First-principles data

V4MgCu3O14 (space group P1) was studied in r²SCAN, where its stiffness coefficient c11 equals 102 GPa, its stiffness coefficient c12 equals 62.5 GPa, its stiffness coefficient c13 equals 68.3 GPa, its stiffness coefficient c22 equals 103 GPa, its stiffness coefficient c23 equals 72.0 GPa and its stiffness coefficient c33 equals 162 GPa.
Within r²SCAN, Ga3InZn4La2 (space group P-4m2) is found to have a ΔHf of -0.6 eV per atom.
C12H18CdN10O10P2 (space group P-1) was studied in r2SCAN+rVV10, where its ΔHf equals -0.6 eV per atom.
Within r2SCAN+rVV10, C18H10Cd2N4O12 (space group C2/m) is found to have a pressure derivative of the band gap of -70.1 meV/GPa, a theoretical derivative of the band gap with respect to ln V of 2.05 eV, a theoretical hydrostatic deformation potential of the lowest direct gap (dE/d ln V) of 1.91 eV and a bulk modulus B of 29.2 GPa.
Within r²SCAN, InNi6Ca12 (space group Im-3) is found to have an electric field gradient Vzz at Ca of 2.00 ×10²¹ V/m², a (Vxx − Vyy)/Vzz at the Ca site of 0.10, a magnitude of e²qQ/h at the Ca site of 1.98 MHz, a highest nuclear quadrupole resonance frequency of calcium of 0.423 MHz, an electric field gradient Vzz at Ni of 1.90 ×10²¹ V/m² and a (Vxx − Vyy)/Vzz at the Ni site of 0.26.
ZnBi2O6 (space group P-31m) was studied in r²SCAN, where its ratio of bulk to shear moduli (K/G) equals 3.02, its longitudinal wave velocity equals 4.58 km s⁻¹, its vt equals 2.19 km s⁻¹, its average acoustic velocity equals 2.47 km s⁻¹, its Debye temperature θD equals 314 K and its minimal lattice thermal conductivity (k_min) equals 0.91 W m-1 K-1.
BaSr2NbO5 (space group Immm) was studied in r²SCAN, where its nearest-neighbour Nb–O distance equals 2.00 Å, its nearest-neighbour Sr–O distance equals 2.46 Å and its nearest-neighbour Ba–O distance equals 2.97 Å.
Within r²SCAN, CuPtLa2As2O2 (space group P-4m2) is found to have a Cu 3d orbital occupancy per atom of 9.7, an occupied Cu 3d band centre relative to EF of -3.21 eV, an As 4s orbital occupancy per atom of 1.7, an occupied As 4s band centre relative to EF of -11.60 eV, an As 4p orbital occupancy per atom of 3.7 and an occupied As 4p band centre relative to EF of -3.68 eV.
BiAu3 (space group R-3m) was studied in r²SCAN, where its real relative permittivity (n² − k²) at 633 nm equals -4.0 and its dielectric loss factor ε″ at 633 nm wavelength equals 31.
Within r2SCAN+U+rVV10, FePbCa2Cl8 (space group P2/m) is found to have an absolute local spin moment on Fe including SOC of 3.63 Bohr magnetons.
SnZnTi4N2 (space group P-6m2) was studied in r²SCAN, where its Fermi-level density of states equals 0.54 per eV per atom.
Within r2SCAN+U, NpLi2K2O4 (space group C2/m) is found to have a magnitude of e²qQ/h at the Li site of 0.093 MHz and a highest nuclear quadrupole resonance frequency of lithium of 0.046 MHz.